Simulation summary

•N≡Si2Ga dangling bond with an added H, near the interface of Si3N4 on polar-face GaN, interface 1 between GaN (Ga face, (0001)) and amorphous Si3N4, 1.3 Å into the Si3N4; r2SCAN (remark: one site in one model; a lower structure may be missing; not checked against measurements); hydrogen binding energy relative to the interstitial 1.8 Å inside amorphous Si3N4, with the Fermi level at the middle of the GaN band gap (positive if bound): -0.17 eV; H binding energy (positive if bound) relative to interstitial H 1.8 Å into amorphous Si3N4, Fermi level at the CBM of GaN: -0.17 eV
t-phase HfO2 (space group P42/nmc) with 3.12 cation% Al and 3.12 cation% P, 0 GPa, Hf30AlPO64 quasirandom supercell, single configuration; HSE06 on r2SCAN+rVV10 geometries (remark: not checked against measurements; the tetragonal cell is distorted, and is tetragonal only on average); calculated band gap (counting any defect levels): 6.09 eV
bare β-Si3N4(0001), surface Si atom (bonded to 3 N, and to C of the adsorbate; 0.2 Å below the adsorbate-free surface's top heavy atom) beside reacted SiHMe3 (split into C2H7Si (on N and Si) and CH3 (on Si)), coverage 0.67 per nm²; PBEsol ΔSCF on r2SCAN+rVV10 geometries (remark: its lab check passed, but had no case like this; the surface is metastable, as it has a lower form; other products may be lower); Si 2p3/2 core ionization energy (relative to the vacuum level of the surface with no adsorbate, calibrated using one experimental peak): 107.06 eV; Si 2p3/2 CLS relative to the substrate component: 0.33 eV
amorphous In-Ga-Zn oxide (In:Ga:Zn = 1:3:6), In atom (bonded to 5 O and 1 H; to 6 O without the defect; 1.94 Å from the defect) at an O vacancy holding one H (charge -1; as H on metal; the missing O was bonded to 3 In and 1 Zn; nearest metals In at 2.1 Å, Zn at 2.3 Å, In at 2.4 Å, In at 2.4 Å and In at 3.1 Å); HSE06 on r2SCAN geometries (remark: such values missed their lab check, which had only other elements; a learned potential made the glass; it may ionize in a larger cell; metals trap two of the electrons, and in HSE06 such forms are almost never as stable as charge +1); C_Q (e²qQ/h) of ¹¹⁵In: 256 MHz
α-cristobalite SiO2(101) surface with 4.9 single silanol groups per nm², band of the C-C stretch of CH bonded to two C and Hf (mixed with the bend of CH bonded to two C and Hf; C-C stretch of CH3 bonded to C; the higher in wavenumber of 2 such; one mode per cell) at the reacting site after the step O-H* + Hf(MeCp)2Me(OMe) → O-Hf(MeCp)Me(OMe)* + MeCpH, computational cell 1.6 nm² in area; rev-vdW-DF2 (remark: such values missed their lab check in r2SCAN+rVV10; the product may have lower forms); harmonic frequency ω: 1486 cm⁻¹
non-crystalline Ga-Zn oxide of metal composition Ga:Zn = 1:1, H atom (neighbours Ga at 1.67 Å (which has 3 O), Ga at 1.79 Å (3 O); nearest O at 2.68 and 2.70 Å) at an O vacancy holding one H (charge 0; as H on metal; the missing O was bonded to 2 Ga and 1 Zn; nearest metals Ga at 1.9 Å, Ga at 2.0 Å, Zn at 3.4 Å, Ga at 3.7 Å and Ga at 3.7 Å); LAK on r2SCAN geometries (remark: not checked against measurements; a learned potential made the glass; this form is never the stable one in HSE06); ¹H Fermi contact hyperfine coupling: 5.2 MHz; ¹H A-tensor principal value (smallest by absolute value): 3.9 MHz; principal ¹H hyperfine coupling constant of intermediate magnitude: 4.0 MHz; A_max(¹H) (hyperfine principal value of largest magnitude): 7.7 MHz
sublimation 1/2 In2(C8H18As)2(Et)4(s) → InAsC12H28(g) (C8H18As has SMILES CC(C)(C)[As-]C(C)(C)C), P2/c phase, molecular solid, 2 formula units in each primitive cell; rev-vdW-DF2 (remark: this method missed its lab check on differences between like compounds; this functional's sublimation energies depend on the pseudopotentials); molar sublimation enthalpy Δ_subH_m(298 K): 161.8 kJ/mol
C-type Sc2O3, complex of N incorporated on the O sublattice and Mg incorporated on the Sc sublattice, charge +3, C1 symmetry, atom: the defect's N, with 2 O and 3 Sc as neighbours; r2SCAN; on-site force constant along the stiffest axis (all other atoms fixed): 43.0 eV/Å²; intermediate principal value of the onsite force-constant tensor Φii (all other atoms clamped): 26.7 eV/Å²; on-site IFC (softest axis, other atoms fixed): 2.97 eV/Å²
amorphous In-Zn oxide (In:Zn = 1:5), O atom (bonded to 4 Zn; 3.08 Å from the defect) at interstitial H (charge -1; as a hydroxyl; nearest metals Zn at 2.0 Å, Zn at 2.3 Å, Zn at 2.5 Å, Zn at 2.5 Å and Zn at 2.8 Å); HSE06 on r2SCAN geometries (remark: such values missed their lab check; a learned potential made the glass; it may ionize in a larger cell; metals trap two of the electrons, and in HSE06 such forms are almost never as stable as charge +1); ¹⁷O quadrupolar coupling constant C_Q: 3.31 MHz
Cu diffusion within the Σ5 symmetric tilt grain boundary with (210) boundary plane and [001] tilt axis in fcc Rh; PBEsol (remark: the same calculation in r2SCAN missed its lab check); activation energy for diffusion along [001] (including any defect formation energy): 1.75 eV; activation energy for diffusion along [1-20] (including any defect formation energy): 2.27 eV; minimum activation energy over directions, referenced to bulk diffusion: -2.03 eV; Ea,gb(min) − Ea,bulk + ΔE_seg: -2.29 eV
non-crystalline In-Zn oxide of metal composition In:Zn = 1:2, O atom (bonded to 1 In and 4 Zn; to 1 In and 3 Zn without the defect; 3.31 Å from the defect) at an O vacancy (charge 0; the missing O was bonded to 5 Zn; nearest metals Zn at 1.7 Å, Zn at 1.8 Å, Zn at 2.0 Å, Zn at 2.1 Å and Zn at 2.5 Å); LAK on r2SCAN geometries (remark: such values missed their lab check; a learned potential made the glass; it may ionize in a larger cell); ¹⁷O quadrupolar coupling constant C_Q: 1.57 MHz
diamond-cubic Ge (space group Fd-3m), Cr on a lattice site, 1×10^20 uncharged defects per cm³, each with 2 unpaired electrons; HSE06 (partly with r2SCAN force constants) + T-matrix and Boltzmann transport (remark: the same calculation in r2SCAN missed its lab check; leaves out scattering by the defect's spin or reorientation; from a small supercell, whose images affect the defect strongly); average rate of phonon scattering by defects at 0.5 THz: 0.085 ns⁻¹; average rate of phonon scattering by defects at 1 THz: 1.7 ns⁻¹; average rate of phonon scattering by defects at 1.5 THz: 18 ns⁻¹; average rate of phonon scattering by defects at 2 THz: 130 ns⁻¹; average rate of phonon scattering by defects at 3 THz: 65 ns⁻¹; average rate of phonon scattering by defects at 4 THz: 17 ns⁻¹